DFT results

Within r2SCAN+rVV10, beta-potassium bismuth disulfide is found to have a formation energy per atom of -0.95 eV atom⁻¹.

MgZrPt2Sb2 (space group #115) was studied in optB86b-vdW, where its formation energy per atom equals -0.84 eV atom⁻¹.

Sc3Cu2AuSi3 (space group P-62m) was studied in r2SCAN meta-GGA, where its formation energy per atom equals -0.70 eV atom⁻¹.

Within r2SCAN meta-GGA, HfAuAl (space group #160) is found to have a formation energy per atom of -0.58 eV atom⁻¹.

Within r2SCAN+U, LaMoO3 (space group #167) is found to have a formation energy per atom of -2.93 eV atom⁻¹.

Within DFT (PBE), Cs2CoS2 (space group #72) is found to have a formation energy per atom of -0.79 eV atom⁻¹.

Within DFT (PBE), KMnF4 (space group P-1) is found to have a formation energy per atom of -2.62 eV atom⁻¹.

Within r2SCAN meta-GGA, Mn6ZnGaC2 (space group #225) is found to have a formation energy per atom of -0.16 eV atom⁻¹.

TlLaOSe (space group #11) was studied in r2SCAN meta-GGA, where its formation energy per atom equals -2.15 eV atom⁻¹.

Within r2SCAN meta-GGA, T2-phase Nb5GeB2 is found to have a formation energy per atom of -0.67 eV atom⁻¹.

Within r2SCAN meta-GGA, V3MnN (space group #221) is found to have a formation energy per atom of -0.58 eV atom⁻¹.

Within r2SCAN meta-GGA, Ni3SiAs5 (space group #31) is found to have a formation energy per atom of -0.25 eV atom⁻¹.

HfIr2Be3 (space group #191) was studied in DFT (PBE), where its formation energy per atom equals -0.55 eV atom⁻¹.

half-Heusler HoNiSb was studied in DFT (PBE), where its formation energy per atom equals -0.91 eV atom⁻¹.

Th(SeO3)(SeO4) (space group #14) (NM calculation) was studied in r2SCAN meta-GGA, where its formation energy per atom equals -1.79 eV atom⁻¹.

KYSiS4 (space group #4) was studied in HSEsol, where its formation energy per atom equals -1.61 eV atom⁻¹.

Within r2SCAN+rVV10, TaNb2S6 (space group P-31m) is found to have a formation energy per atom of -1.19 eV atom⁻¹.

LaPI (space group P21/c) was studied in r2SCAN+rVV10, where its formation energy per atom equals -1.58 eV atom⁻¹.

Within r2SCAN+rVV10, Pb5O4S (space group #129) is found to have a formation energy per atom of -1.13 eV atom⁻¹.

RhGeAs (space group #31) was studied in r2SCAN meta-GGA, where its formation energy per atom equals -0.43 eV atom⁻¹.

Ni3InAlSe2 (space group #166) was studied in r2SCAN meta-GGA, where its formation energy per atom equals -0.34 eV atom⁻¹.

Within r2SCAN meta-GGA, Na2FeIO6 (space group #148) is found to have a formation energy per atom of -1.21 eV atom⁻¹.

Within r2SCAN meta-GGA, Np3Ir3Ga8 (space group C2/m) is found to have a formation energy per atom of -0.64 eV atom⁻¹.

Within r2SCAN meta-GGA, Sc6Be16Si7 (space group #174) is found to have a formation energy per atom of -0.35 eV atom⁻¹.